Calculated properties

[DFT (PBEsol)] Sc2V2O7 (C2/m), substitutional Mn on the Sc site (Mn_Sc), 1 out of 6: net spin magnetisation per cell = 10 μ_B, maximum atom-resolved spin moment = 3.903 μ_B
[HSE12s] Mn6ZnGeN2 (P4/mmm), substitutional Co on the Zn site (Co_Zn), 1 out of 4: net spin magnetisation per cell = 100.2 μ_B, maximum atom-resolved spin moment = 3.923 μ_B
[BLYP] ilmenite-type magnesium metagermanate, substitutional Mo on the Mg site (Mo_Mg), 1 out of 8: net spin magnetisation per cell = 2.074 μ_B, maximum atom-resolved spin moment = 1.759 μ_B
[DFT (PBEsol)] Ca4IrO6 (R-3c), Cr substituting for Ir, 1 in 4: net spin magnetisation per cell = 3.1 μ_B, maximum atom-resolved spin moment = 1.543 μ_B
[r2SCAN+rVV10] CaSc2MoO6 (R3), substitutional H on the O site (H_O) (4-fold site), 1 out of 24: net spin magnetisation per cell = 9 μ_B, maximum atom-resolved spin moment = 1.790 μ_B
[r2SCAN+D3(BJ)-ATM] ordered Cd0.5Zn0.5S0.8Se0.2 (Cm), substitutional Bi on the Se site (Bi_Se) (site 2 of 2), 1 out of 4 (remark: doubtful): net spin magnetisation per cell = 0.333 μ_B, maximum atom-resolved spin moment = 0.086 μ_B
[DFT (PBEsol)] scrutinyite (lead(IV) oxide), substitutional Fe on the Pb site (Fe_Pb), doped with 12.5% iron (remark: doubtful: the moment doesn't fit the electron count, so bands are partly filled on this k-mesh): net spin magnetisation per cell = 2.495 μ_B, maximum atom-resolved spin moment = 1.874 μ_B
[MGGAC] PdGeS3, Fe substituting for Pd in a sheet, 1 in 4 (remark: doubtful): net spin magnetisation per cell = 4 μ_B, maximum atom-resolved spin moment = 3.349 μ_B
[DFT (PBEsol)] Al5NP4 (I-4), neutral P antisite on the Al site (P_Al) (next to 4 P), 30 atoms/cell (remark: doubtful): net spin magnetisation per cell = 0.468 μ_B, maximum atom-resolved spin moment = 0.040 μ_B
[SOGGA11] MnCo2Ga4 (P4/mmm), neutral interstitial B atom (B_i), 28 atoms/cell (remark: doubtful): net spin magnetisation per cell = 1.756 μ_B
[DFT-LDA] epsilon-InSe (P-6m2), Co substituting for In (site 2 of 2), 1 in 16: net spin magnetisation per cell = 2 μ_B, maximum atom-resolved spin moment = 1.904 μ_B
[DFT (PBEsol)] GeO2 (I4/m), V substituting for Ge, 8.33% V: net spin magnetisation per cell = 1 μ_B, maximum atom-resolved spin moment = 0.791 μ_B